Calculated properties

compound  symmetry  theory  result  experimental value
CaFr2At4  I4/mmm  r2SCAN+rVV10  energy separation between the two highest valence bands 0.01 eV  -
lithium vanadium oxide Li4V5O10  P1  r2SCAN+U  hole effective mass along a direction 22° from [1−1−1] 40 m_0  -
rubidium silver neptunium bromide Rb3Ag2NpBr9  P-3m1  r2SCAN+U  mean Bader effective charge QB of Rb 0.89 e; mean Bader effective charge QB of Ag 0.54 e; mean Bader effective charge QB of Np 2.13 e; mean Bader effective charge QB of Br -0.65 e  -
C24H26Cr  P-1  r2SCAN+rVV10  enthalpy of formation -0.04 eV atom⁻¹  -
MgAg2GeO4  I-4  r2SCAN  electron mass m* in the basal (ab) plane 0.32 m_0; electron effective mass me* along the c direction 0.32 m_0  -
intermetallic Mg3ZnIn3  Cmmm  r2SCAN  absorption cross section per particle volume (C_abs/V) for a small sphere immersed in water, 400 to 700 nm 9.2 μm²/μm³; absorption cross section per particle volume (C_abs/V) for a small sphere immersed in water, 700 to 1350 nm 1.4 μm²/μm³  -
Au3KSeS  P3m1  r2SCAN+rVV10  shortest Au–S distance 2.35 Å; shortest Au–Se distance 2.47 Å; shortest K–Se distance 3.54 Å  -
platinum boride PtB  P-3m1  r2SCAN  CIE L* 78; color coordinate a* -2; CIELAB yellow-blue coordinate b* 4; colour coordinate C* (CIELAB) 5  -
intermetallic La4RuIn  F-43m  r2SCAN  shear modulus G 18.3 GPa; elastic modulus (E) 49.1 GPa; Poisson ratio 0.34; calculated density 7.11 g/cc; bulk modulus B 51.3 GPa; A^U 0.00  -
intermetallic TaNb2Mo  I4/mmm  r2SCAN  bandgap calculated with spin–orbit coupling (SOC) 0.00 eV  -
ZnC2H6  P21/c  r2SCAN+rVV10  effective mass of holes in the b direction 1.3 m_0; mh at 13° to [001] 1.3 m_0; hole effective mass mh* at 13° from the (100) normal 6.3 m_0  -
ulexite (NaCaB5O6(OH)6·5H2O)  -  r2SCAN+rVV10  shear modulus G 19.7 GPa; elastic modulus (E) 51.4 GPa; Poisson ratio 0.31; calculated density 2.05 g/cc; bulk modulus B 43.0 GPa; A^U 1.0  density 1.95 g/cm³ (ulexite, from specific gravity)
rubidium lithium arsenide Rb3Li3As2  R-3m  r2SCAN+rVV10 shifted to the HSE06 gap  refractive index n (λ → ∞) 2.37; electronic dielectric constant 5.63; refractive index at a wavelength of 589 nm 2.90; long-wavelength birefringence 0.025; birefringence Δn at 589 nm 0.084; direct absorption onset at α = 1 μm⁻¹ 1.85 eV  -
intermetallic Sc3Ni2Ru  P4/mmm  r2SCAN  density of states at the Fermi level 0.59 per eV per atom  -
In3Te  Imma  HSE06  bandgap calculated with spin–orbit coupling (SOC) 0.00 eV  -
cesium manganese indium chloride Cs2MnInCl6  R-3m  r2SCAN+U+rVV10  principal component of the electric field gradient at the manganese site 2.30 ×10²¹ V/m²; Mn-site field-gradient asymmetry parameter 0.00; absolute value of eQV_zz/h at the manganese nucleus 18.4 MHz; highest ν_NQR(Mn) 5.51 MHz  -